| formula | space group | system | theory | remark | result |
|---|---|---|---|---|---|
| gas-phase oxidative addition Ru(tmm)(CO)2 + H2S → RuH(tmm)(SH)(CO)2 | - | tmm: trimethylenemethane | ωB97X-D3(BJ) | a species has a lower, rearranged form; a species is a high-lying triplet, not what would really form | r_S–H (broken bond, product geometry) 3.09 Å; S-H Mayer BO (cleaved bond, product) 0.00; length of the new ruthenium–sulfur bond in the reaction product 2.30 Å; Mayer bond order between the newly bonded Ru and S atoms in the product 1.11; length of the new ruthenium–hydrogen bond in the reaction product 1.59 Å; Mayer bond order between the newly bonded Ru and H atoms in the product 0.84 |
| amorphous Si2N2O with surface concentrations [NH2] = 1.7 nm⁻², [OH] = 3.4 nm⁻² and [NH] = 3.4 nm⁻² | - | etch step (*N)(*O)2SiF + HF(g) → (*N)(*O)SiF2 + *OH (HF breaking the Si-O back bond), Si bound before reaction to one F (1.59 Å), two O (1.62 and 1.62 Å) and one N (1.70 Å), of which the 1.62 Å bond breaks, 1.18 nm² in-plane cell | r²SCAN+rVV10 | its edge-sharing tetrahedra may be unusually reactive; one patch of a glass that a learned potential made; one site of one small amorphous model; the surface is metastable, as it has a lower form | computed post-reaction thin-slab bandgap (products adsorbed, surface states included) 4.47 eV |
| surface-bound SiH on the (100) facet of iridium | - | surface cell area 1.19 nm² | rev-vdW-DF2 | - | work function Φ at 7.6 nm⁻² 4.77 eV; q_Bader per adsorbate (average, 7.6 nm⁻²) 0.97 e; work function Φ at 8.4 nm⁻² 4.67 eV; q_Bader per adsorbate (average, 8.4 nm⁻²) 1.02 e; work function Φ at 10.1 nm⁻² 4.39 eV; q_Bader per adsorbate (average, 10.1 nm⁻²) 1.12 e |
| Q³ α-cristobalite SiO2(101) surface (4.9 SiOH nm⁻²) | - | band of the symmetric Si-C stretch of CH3 bonded to Si (one mode per cell) at the reacting site after the step O-H* + SiMe3(NMe2) → O-SiMe3* + HNMe2, cell area 1.6 nm² | rev-vdW-DF2 | the product may have lower forms | average interatomic distance in the bonds that stretch 1.872 Å |
| a-InGaZnO (In:Ga:Zn = 5:1:6) | - | O atom (bonded to 1 In, 1 Ga and 2 Zn; 3.01 Å from the defect) at an O vacancy holding one H (charge -1; as H on metal; the missing O was bonded to 4 Zn; nearest metals Zn at 1.8 Å, Zn at 1.9 Å, Zn at 2.1 Å, Zn at 2.1 Å and Ga at 3.5 Å) | r2SCAN | such values missed their lab check; a learned potential made the glass; it may ionize in a larger cell; metals trap two of the electrons, and in HSE06 such forms are almost never as stable as charge +1 | oxygen-17 quadrupolar coupling C_Q 1.87 MHz; asymmetry parameter of the nuclear quadrupole interaction 0.82 |
| H2O* → OH* + H* on acac-precovered Rh(211) (1.7 acac/nm²) | - | 1.78 nm² cell, acac: acetylacetonate | r²SCAN+rVV10//rev-vdW-DF2 | the same calculation in rev-vdW-DF2 missed its lab check on clean surfaces' barriers; any barrier to entering the layer is left out; the slab's lower magnetic state isn't used | transition-state energy relative to the gas-phase reactant -0.07 eV |
| Pd2Si | P-62m | Cr on Si's site, the lowest of the inequivalent sites | r2SCAN | not checked against measurements | defect formation energy of dissolved Cr, chemical potentials fixed by bulk Cr and bulk Si 2.05 eV |
| hexagonal GaN | - | calcium-on-gallium substitution paired with a silicon-on-gallium substitution, charge 0, C1 symmetry, local vibrational mode: the 3rd highest of 9, mainly a stretch of N-Si | r2SCAN | may lie within the host's longitudinal optical band | ²⁸Si→³⁰Si isotope shift of the harmonic frequency for the defect's Si atom -3.3 cm^-1; harmonic ¹⁴N → ¹⁵N isotope shift for an N atom 1.79 Å from the defect Si atom -11.1 cm^-1 |
| t-phase Hf0.5Zr0.5O2 (space group P42/nmc) with 6.25 cation% Zn and 6.25 cation% W | - | fully relaxed, single Hf14Zr14Zn2W2O64 SQS | PBEsol | the same calculation in r2SCAN+rVV10 missed its lab check; the tetragonal cell is distorted, and is tetragonal only on average; the cell is held, and may deform if free; linear only in small fields; functionals disagree widely | average clamped static dielectric constant 33.6; minimum principal value of the static relative permittivity tensor at fixed strain 20.2; intermediate principal static κ at fixed strain 35.2; largest principal static dielectric constant at fixed strain 45.3 |
| gaseous BH2(tBu) | - | name: (tert-butyl)borane | binary-encounter-Bethe (BEB) theory on G0W0 levels//ωB97X-D3(BJ) | not checked against measurements | total cross section for ionization by electron impact at 100 eV 14.0 Å²; total cross section for ionization by electron impact at 200 eV 10.9 Å²; total cross section for ionization by electron impact at 500 eV 6.32 Å²; total cross section for ionization by electron impact at 1000 eV 3.81 Å² |
| Sn_In-F complex near the a-HfO2/a-In2O3 interface | - | in the amorphous In2O3, 0.3 Å away from interface 1 | HSE06 | one site in one model; a metastable level; the glass itself may hold the carrier; its depth differs with its charge; this method missed its lab check | +1/0 CTL referenced to the VBM of amorphous In2O3 0.79 eV |
| amorphous In-Zn oxide (In:Zn = 1:2) | - | In atom (bonded to 5 O; 2.91 Å from the defect) at interstitial H (charge -1; as H on metal; nearest metals Zn at 1.7 Å, Zn at 1.8 Å, In at 2.9 Å, Zn at 3.0 Å and Zn at 3.2 Å) | r2SCAN | not checked against measurements; a learned potential made the glass; usually not the lowest form at this charge; without the cell's charged background, about 0.2 eV higher per unit of positive charge; with the core hole its sign may differ | initial-state ΔBE(In 1s) vs. the In mean in the defect-free film 0.10 eV; change in the atom's initial-state In 1s binding energy on introducing the defect 0.00 eV |